DFT results

r²SCAN with spin–orbit coupling predicts that electrons in Mg6TiO8 (Fm-3m) has a maximum power factor per unit relaxation time (PF/τ) at 300 K of 24 ×10¹⁰ W/(m K² s), a maximum power factor per unit relaxation time (PF/τ) at 600 K of 26 ×10¹⁰ W/(m K² s) and a maximum power factor per unit relaxation time (PF/τ) at 900 K of 23 ×10¹⁰ W/(m K² s).

r²SCAN with spin–orbit coupling predicts that holes in AgCu2SbS4 (I-42m) (remark: The undoped crystal's own electrons and holes change the coefficient by 10 μV/K or more up to 10¹⁹ per cm³ at 300 K, up to 10²⁰ at 600 K and up to 10²⁰ at 900 K, and the second set's often at heavier doping and lower temperature too. Those values, of which some even have their sign reversed, hang on the gap, and on giving electrons and holes the same relaxation time. r2SCAN usually makes a gap too narrow. HSE06 gives these bands a gap of 0.72 eV) has a maximum power factor per unit relaxation time (PF/τ) at 300 K of 14 ×10¹⁰ W/(m K² s), a maximum power factor per unit relaxation time (PF/τ) at 600 K of 43 ×10¹⁰ W/(m K² s) and a maximum power factor per unit relaxation time (PF/τ) at 900 K of 68 ×10¹⁰ W/(m K² s).

r²SCAN with spin–orbit coupling gives electron carriers in Rb<sub>3</sub>(CO<sub>3</sub>)F (No. 167) a maximum power factor per unit relaxation time (PF/τ) at 300 K of 3.0 ×10¹⁰ W/(m K² s), a maximum power factor per unit relaxation time (PF/τ) at 600 K of 8.4 ×10¹⁰ W/(m K² s) and a maximum power factor per unit relaxation time (PF/τ) at 900 K of 15 ×10¹⁰ W/(m K² s).

HSE06 with spin–orbit coupling gives electron carriers in Sr<sub>3</sub>In<sub>2</sub>O<sub>6</sub> (No. 139) a maximum power factor per unit relaxation time (PF/τ) at 300 K of 2.7 ×10¹⁰ W/(m K² s), a maximum power factor per unit relaxation time (PF/τ) at 600 K of 7.8 ×10¹⁰ W/(m K² s) and a maximum power factor per unit relaxation time (PF/τ) at 900 K of 13 ×10¹⁰ W/(m K² s).

r²SCAN with spin–orbit coupling predicts that electron carriers in CsCu<sub>3</sub>O<sub>2</sub> (No. 164) has a peak thermoelectric power factor per relaxation time at 300 K for a thermopower magnitude of 100 μV/K or more of 13 ×10¹⁰ W/(m K² s).

r²SCAN with spin–orbit coupling gives electron carriers in 1T-hafnium(IV) sulfide (No. 164) (remark: The undoped crystal's own electrons and holes change the coefficient by 10 μV/K or more up to 10¹⁸ per cm³ at 900 K, and the second set's often at heavier doping and lower temperature too. Those values hang on the gap, and on giving electrons and holes the same relaxation time. r2SCAN usually makes a gap too narrow. HSE06 gives these bands a gap of 1.84 eV) a maximum power factor per unit relaxation time (PF/τ) at 300 K of 29 ×10¹⁰ W/(m K² s), a maximum power factor per unit relaxation time (PF/τ) at 600 K of 76 ×10¹⁰ W/(m K² s) and a maximum power factor per unit relaxation time (PF/τ) at 900 K of 120 ×10¹⁰ W/(m K² s).

HSE06 with spin–orbit coupling predicts that electrons in Ba4Nb2O9 (P63/m) has a maximum power factor per unit relaxation time (PF/τ) at 300 K of 13 ×10¹⁰ W/(m K² s), a maximum power factor per unit relaxation time (PF/τ) at 600 K of 22 ×10¹⁰ W/(m K² s) and a maximum power factor per unit relaxation time (PF/τ) at 900 K of 25 ×10¹⁰ W/(m K² s).

r²SCAN with spin–orbit coupling predicts that holes in the valence band of half-Heusler LiInSn (remark: The undoped crystal's own electrons and holes change the coefficient by 10 μV/K or more up to 10²⁰ per cm³ at 300 K, up to 10²⁰ at 600 K and up to 10²⁰ at 900 K, and the second set's often at heavier doping and lower temperature too. Those values, of which some even have their sign reversed, hang on the overlap, and on giving electrons and holes the same relaxation time. r2SCAN can close a real gap. HSE06 gives these bands no gap) has a maximum power factor per unit relaxation time (PF/τ) at 300 K of 5.3 ×10¹⁰ W/(m K² s), a maximum power factor per unit relaxation time (PF/τ) at 600 K of 18 ×10¹⁰ W/(m K² s) and a maximum power factor per unit relaxation time (PF/τ) at 900 K of 37 ×10¹⁰ W/(m K² s).

r²SCAN with spin–orbit coupling predicts that electron carriers in MgSnF<sub>6</sub> (magnesium hexafluorostannate) (No. 148) has a maximum power factor per unit relaxation time (PF/τ) at 300 K of 3.4 ×10¹⁰ W/(m K² s), a maximum power factor per unit relaxation time (PF/τ) at 600 K of 9.3 ×10¹⁰ W/(m K² s) and a maximum power factor per unit relaxation time (PF/τ) at 900 K of 16 ×10¹⁰ W/(m K² s).

HSE06 with spin–orbit coupling gives electron carriers in hexagonal tungsten monocarbide (No. 187) a maximum power factor per unit relaxation time (PF/τ) at 300 K of 0.013 ×10¹⁰ W/(m K² s), a maximum power factor per unit relaxation time (PF/τ) at 600 K of 0.028 ×10¹⁰ W/(m K² s) and a maximum power factor per unit relaxation time (PF/τ) at 900 K of 5e-06 ×10¹⁰ W/(m K² s).

r²SCAN with spin–orbit coupling gives electron carriers in Ti<sub>2</sub>NiRuSb<sub>2</sub> (No. 122) (remark: The undoped crystal's own electrons and holes change the coefficient by 10 μV/K or more up to 10¹⁹ per cm³ at 600 K and up to 10²⁰ at 900 K, and the second set's often at heavier doping and lower temperature too. Those values hang on the gap, and on giving electrons and holes the same relaxation time. HSE06 gives these bands a gap of 0.75 eV) a maximum power factor per unit relaxation time (PF/τ) at 300 K of 8.2 ×10¹⁰ W/(m K² s), a maximum power factor per unit relaxation time (PF/τ) at 600 K of 22 ×10¹⁰ W/(m K² s) and a maximum power factor per unit relaxation time (PF/τ) at 900 K of 34 ×10¹⁰ W/(m K² s).

HSE06 with spin–orbit coupling gives holes in the valence band of MgHgTe<sub>2</sub> (No. 115) a maximum power factor per unit relaxation time (PF/τ) at 300 K of 6.3 ×10¹⁰ W/(m K² s), a maximum power factor per unit relaxation time (PF/τ) at 600 K of 18 ×10¹⁰ W/(m K² s) and a maximum power factor per unit relaxation time (PF/τ) at 900 K of 36 ×10¹⁰ W/(m K² s).

r²SCAN with spin–orbit coupling gives electron carriers in inverse perovskite Ba<sub>3</sub>SiO (remark: The undoped crystal's own electrons and holes change the coefficient by 10 μV/K or more up to 10¹⁹ per cm³ at 600 K and up to 10¹⁹ at 900 K, and the second set's often at heavier doping and lower temperature too. Those values hang on the gap, and on giving electrons and holes the same relaxation time. r2SCAN usually makes a gap too narrow. HSE06 gives these bands a gap of 0.60 eV) a peak thermoelectric power factor per relaxation time at 300 K for a thermopower magnitude of 100 μV/K or more of 3.3 ×10¹⁰ W/(m K² s) and a peak thermoelectric power factor per relaxation time at 600 K for a thermopower magnitude of 100 μV/K or more of 17 ×10¹⁰ W/(m K² s).

HSE06 with spin–orbit coupling predicts that electron carriers in ScAlCO (No. 186) has a maximum power factor per unit relaxation time (PF/τ) at 300 K of 21 ×10¹⁰ W/(m K² s), a maximum power factor per unit relaxation time (PF/τ) at 600 K of 64 ×10¹⁰ W/(m K² s) and a maximum power factor per unit relaxation time (PF/τ) at 900 K of 100 ×10¹⁰ W/(m K² s).

r²SCAN with spin–orbit coupling gives holes in Ba5OSe4 (I4) a maximum power factor per unit relaxation time (PF/τ) at 300 K of 14 ×10¹⁰ W/(m K² s), a maximum power factor per unit relaxation time (PF/τ) at 600 K of 30 ×10¹⁰ W/(m K² s) and a maximum power factor per unit relaxation time (PF/τ) at 900 K of 41 ×10¹⁰ W/(m K² s).

r²SCAN with spin–orbit coupling predicts that holes in the valence band of NaTlO<sub>2</sub> (No. 166) (remark: The undoped crystal's own electrons and holes change the coefficient by 10 μV/K or more up to 10¹⁹ per cm³ at 900 K, and the second set's often at heavier doping and lower temperature too. Those values hang on the gap, and on giving electrons and holes the same relaxation time. r2SCAN usually makes a gap too narrow. HSE06 gives these bands a gap of 1.80 eV) has a maximum power factor per unit relaxation time (PF/τ) at 300 K of 26 ×10¹⁰ W/(m K² s), a maximum power factor per unit relaxation time (PF/τ) at 600 K of 59 ×10¹⁰ W/(m K² s) and a maximum power factor per unit relaxation time (PF/τ) at 900 K of 70 ×10¹⁰ W/(m K² s).

r²SCAN with spin–orbit coupling predicts that electron carriers in pyrite-type SiN<sub>2</sub> has a maximum power factor per unit relaxation time (PF/τ) at 300 K of 32 ×10¹⁰ W/(m K² s), a maximum power factor per unit relaxation time (PF/τ) at 600 K of 90 ×10¹⁰ W/(m K² s) and a maximum power factor per unit relaxation time (PF/τ) at 900 K of 140 ×10¹⁰ W/(m K² s).

r²SCAN with spin–orbit coupling gives electron carriers in CdAl<sub>4</sub>O<sub>7</sub> (No. 15) a maximum power factor per unit relaxation time (PF/τ) at 300 K of 2.7 ×10¹⁰ W/(m K² s), a maximum power factor per unit relaxation time (PF/τ) at 600 K of 7.5 ×10¹⁰ W/(m K² s) and a maximum power factor per unit relaxation time (PF/τ) at 900 K of 13 ×10¹⁰ W/(m K² s).

HSE06 with spin–orbit coupling gives electron carriers in Sr<sub>2</sub>CaP<sub>2</sub> (No. 36) a peak thermoelectric power factor per relaxation time at 300 K for a thermopower magnitude of 100 μV/K or more of 3.3 ×10¹⁰ W/(m K² s) and a peak thermoelectric power factor per relaxation time at 600 K for a thermopower magnitude of 100 μV/K or more of 11 ×10¹⁰ W/(m K² s).

r²SCAN with spin–orbit coupling gives holes in Zr6O11 (Pmm2) (remark: The undoped crystal's own electrons and holes change the coefficient by 10 μV/K or more up to 10¹⁸ per cm³ at 600 K and up to 10¹⁹ at 900 K, and the second set's often at heavier doping and lower temperature too. Those values hang on the gap, and on giving electrons and holes the same relaxation time. r2SCAN usually makes a gap too narrow. HSE06 gives these bands a gap of 1.15 eV) a maximum power factor per unit relaxation time (PF/τ) at 300 K of 4.2 ×10¹⁰ W/(m K² s), a maximum power factor per unit relaxation time (PF/τ) at 600 K of 8.3 ×10¹⁰ W/(m K² s) and a maximum power factor per unit relaxation time (PF/τ) at 900 K of 14 ×10¹⁰ W/(m K² s).

HSE06 with spin–orbit coupling predicts that holes in the valence band of Rh2O3(II)-type diindium trioxide has a maximum power factor per unit relaxation time (PF/τ) at 300 K of 28 ×10¹⁰ W/(m K² s), a maximum power factor per unit relaxation time (PF/τ) at 600 K of 31 ×10¹⁰ W/(m K² s) and a maximum power factor per unit relaxation time (PF/τ) at 900 K of 32 ×10¹⁰ W/(m K² s).

r²SCAN+U with spin–orbit coupling gives electron carriers in 2H-barium nickel trioxide (No. 194) a maximum power factor per unit relaxation time (PF/τ) at 300 K of 28 ×10¹⁰ W/(m K² s), a maximum power factor per unit relaxation time (PF/τ) at 600 K of 39 ×10¹⁰ W/(m K² s) and a maximum power factor per unit relaxation time (PF/τ) at 900 K of 39 ×10¹⁰ W/(m K² s).

HSE06 with spin–orbit coupling predicts that electron carriers in tetragonal lanthanum orthovanadate (No. 141) has a maximum power factor per unit relaxation time (PF/τ) at 300 K of 4.4 ×10¹⁰ W/(m K² s), a maximum power factor per unit relaxation time (PF/τ) at 600 K of 12 ×10¹⁰ W/(m K² s) and a maximum power factor per unit relaxation time (PF/τ) at 900 K of 20 ×10¹⁰ W/(m K² s).

r²SCAN with spin–orbit coupling gives holes in the valence band of Ge<sub>4</sub>TeSe<sub>3</sub> (No. 160) (remark: The undoped crystal's own electrons and holes change the coefficient by 10 μV/K or more up to 10¹⁸ per cm³ at 300 K, up to 10¹⁹ at 600 K and up to 10²⁰ at 900 K, and the second set's often at heavier doping and lower temperature too. Those values hang on the gap, and on giving electrons and holes the same relaxation time. r2SCAN usually makes a gap too narrow. HSE06 gives these bands a gap of 0.21 eV) a maximum power factor per unit relaxation time (PF/τ) at 300 K of 13 ×10¹⁰ W/(m K² s), a maximum power factor per unit relaxation time (PF/τ) at 600 K of 37 ×10¹⁰ W/(m K² s) and a maximum power factor per unit relaxation time (PF/τ) at 900 K of 60 ×10¹⁰ W/(m K² s).

r²SCAN with spin–orbit coupling gives holes in the valence band of CaLa<sub>2</sub>S<sub>2</sub>F<sub>4</sub> (No. 139) a maximum power factor per unit relaxation time (PF/τ) at 300 K of 8.4 ×10¹⁰ W/(m K² s), a maximum power factor per unit relaxation time (PF/τ) at 600 K of 32 ×10¹⁰ W/(m K² s) and a maximum power factor per unit relaxation time (PF/τ) at 900 K of 57 ×10¹⁰ W/(m K² s).

r²SCAN with spin–orbit coupling predicts that electrons in Hg2Cd2ZnTe5 (I-4m2) (remark: The undoped crystal's own electrons and holes change the coefficient by 10 μV/K or more up to 10¹⁸ per cm³ at 600 K and up to 10¹⁸ at 900 K, and the second set's often at heavier doping and lower temperature too. Those values hang on the gap, and on giving electrons and holes the same relaxation time. r2SCAN usually makes a gap too narrow. HSE06 gives these bands a gap of 0.60 eV) has a maximum power factor per unit relaxation time (PF/τ) at 300 K of 0.70 ×10¹⁰ W/(m K² s), a maximum power factor per unit relaxation time (PF/τ) at 600 K of 2.0 ×10¹⁰ W/(m K² s) and a maximum power factor per unit relaxation time (PF/τ) at 900 K of 3.8 ×10¹⁰ W/(m K² s).

HSE06 with spin–orbit coupling predicts that holes in the valence band of Ge<sub>2</sub>TeSe (No. 26) has a maximum power factor per unit relaxation time (PF/τ) at 300 K of 23 ×10¹⁰ W/(m K² s), a maximum power factor per unit relaxation time (PF/τ) at 600 K of 68 ×10¹⁰ W/(m K² s) and a maximum power factor per unit relaxation time (PF/τ) at 900 K of 110 ×10¹⁰ W/(m K² s).

r²SCAN with spin–orbit coupling predicts that electron carriers in AsSe<sub>2</sub> (No. 5) (remark: The undoped crystal's own electrons and holes change the coefficient by 10 μV/K or more up to 10¹⁸ per cm³ at 900 K, and the second set's often at heavier doping and lower temperature too. Those values hang on the gap, and on giving electrons and holes the same relaxation time. r2SCAN usually makes a gap too narrow. HSE06 gives these bands a gap of 1.72 eV) has a maximum power factor per unit relaxation time (PF/τ) at 300 K of 11 ×10¹⁰ W/(m K² s), a maximum power factor per unit relaxation time (PF/τ) at 600 K of 29 ×10¹⁰ W/(m K² s) and a maximum power factor per unit relaxation time (PF/τ) at 900 K of 41 ×10¹⁰ W/(m K² s).

r²SCAN with spin–orbit coupling gives electrons in LaAgF4 (P4/mmm) a maximum power factor per unit relaxation time (PF/τ) at 300 K of 3.2 ×10¹⁰ W/(m K² s), a maximum power factor per unit relaxation time (PF/τ) at 600 K of 8.8 ×10¹⁰ W/(m K² s) and a maximum power factor per unit relaxation time (PF/τ) at 900 K of 16 ×10¹⁰ W/(m K² s).

HSE06 with spin–orbit coupling predicts that electron carriers in BaAsSe<sub>2</sub> (No. 5) has a maximum power factor per unit relaxation time (PF/τ) at 300 K of 6.8 ×10¹⁰ W/(m K² s), a maximum power factor per unit relaxation time (PF/τ) at 600 K of 18 ×10¹⁰ W/(m K² s) and a maximum power factor per unit relaxation time (PF/τ) at 900 K of 31 ×10¹⁰ W/(m K² s).

r²SCAN with spin–orbit coupling gives electron carriers in Mg<sub>3</sub>Ga<sub>2</sub>Se<sub>6</sub> (No. 146) a maximum power factor per unit relaxation time (PF/τ) at 300 K of 2.0 ×10¹⁰ W/(m K² s), a maximum power factor per unit relaxation time (PF/τ) at 600 K of 5.3 ×10¹⁰ W/(m K² s) and a maximum power factor per unit relaxation time (PF/τ) at 900 K of 9.1 ×10¹⁰ W/(m K² s).

HSE06 with spin–orbit coupling predicts that holes in the valence band of BaGa<sub>2</sub>GeSe<sub>6</sub> (BGGSe) (No. 1) has a peak thermoelectric power factor per relaxation time at 300 K for a thermopower magnitude of 100 μV/K or more of 14 ×10¹⁰ W/(m K² s).